CsNaGe2F6 (Pm); N12; volume per atom: 24 Å^3/atom
AsO₆SbSc₂ (R3m); r2SCAN-L; volume per atom: 15 Å^3/atom